Computed values

compound	space group	case	theory	remark	result
BeZn4HgTe6	Cm, monoclinic	(110) surface	r2SCAN+rVV10	-	surface energy 0.35 J/m²
magnesium nitride (Mg3N2)	R-3, rhombohedral	-	r²SCAN	-	shear modulus 55 GPa; Young's modulus 139 GPa
hafnium monosilicide (HfSi)	Cmcm, orthorhombic	(111) surface	RPBE	on (111), nearest to Hf and Si	barrier to splitting gaseous NH3 in RPBE 0.32 eV; barrier to splitting adsorbed NH3 in RPBE 1.05 eV; transition-state energy for splitting NH3 in RPBE 0.32 eV
ThBa2Te4	I-42d, tetragonal	-	r2SCAN+rVV10	-	bulk modulus 45 GPa
Ir5Co3	C2/c, monoclinic	-	r²SCAN	-	bulk modulus 295 GPa
aluminum arsenate (AlAsO4)	Cmmm, orthorhombic	-	r2SCAN+rVV10	-	shear modulus 162 GPa; Young's modulus 397 GPa
PaLuO4	P4/mmm, tetragonal	-	HSE	-	volume 12.5 Å³ per atom
LiSrLa3ZnSb2O12	Pc	-	HSE	-	computed band gap 5.02 eV
GaCo3FeTi2Ge	Cmme, orthorhombic	(311) surface	r²SCAN	-	surface energy 2.48 J/m²
Nb3BaO6	R32, rhombohedral	-	r²SCAN	-	density 5.67 g/cm³; energy above competing phases 22 meV/atom; cohesive energy 6.70 eV/atom; states at Fermi level 0.21 per eV per atom
Ga3Y2La3O12	Ia-3d, cubic	-	r²SCAN	-	volume 14.1 Å³ per atom
HgAuMn	I4mm, tetragonal	(110) surface, slab: large	RPBE	-	adsorption energy of O by RPBE 0.93 eV